{"formula": "Ag substituting for one Mo atom at a depth of 4.6 Å in Si-terminated hexagonal MoSi₂(101̄1)", "xc": "rev-vdW-DF2", "remark": "this method missed its lab check on pure metals", "substitution energy (Ag taken from solid Ag, Mo returned to solid Mo) [eV]": 3.34}
{"formula": "Ga in place of one Si atom 5.1 Å below the Si/Ti-terminated Ti5Si3(0001) surface", "xc": "rev-vdW-DF2", "remark": "this method missed its lab check on pure metals", "substitution energy (Ga taken from gaseous GaH3 minus 3/2 H2, Si returned to solid Si) [eV]": -0.65}
{"formula": "one niobium atom incorporated on the nickel sublattice of NiAl at 2.1 Å below the Al/Ni-terminated (110) face", "xc": "rev-vdW-DF2", "remark": "this method missed its lab check on pure metals", "substitution energy (Nb taken from solid Nb, Ni returned to ferromagnetic solid Ni) [eV]": 2.22, "segregation energy (from the like site 4.2 Å deep, negative if this site is favored) [eV]": -0.06}
{"formula": "Ge in place of one Si atom in the top plane of the Si-terminated C49-TiSi2(021) surface", "case": "axes a < c < b", "xc": "rev-vdW-DF2", "remark": "this method missed its lab check on pure metals; the real surface would probably be partly covered by its own adatoms", "substitution energy (Ge taken from solid Ge, Si returned to solid Si) [eV]": -0.29, "segregation energy (from the like site 5.4 Å deep, negative if this site is favored) [eV]": -0.55}